Calculated properties

DFT-r2SCAN predicts that a defect pair of a substitutional Zn dopant and a Cu interstitial defect in Si-I (net spin 1 μB at charge 0 and 0 μB at charge -1) (remark: such values missed their lab check) has a Franck–Condon shift dFC in charge state 0, from the geometry of charge state -1 of 0.03 eV, a Huang–Rhys factor for lattice relaxation after the charge-state change -1 → 0, evaluated in charge state 0 of 1.9, a ħω_eff, charge state q = 0, along the 0/-1 configuration coordinate of 17 meV, a Franck–Condon shift dFC in charge state -1, from the geometry of charge state 0 of 0.05 eV, a Huang–Rhys factor for lattice relaxation after the charge-state change 0 → -1, evaluated in charge state -1 of 2.3 and a ħω_eff, charge state q = -1, along the 0/-1 configuration coordinate of 21 meV.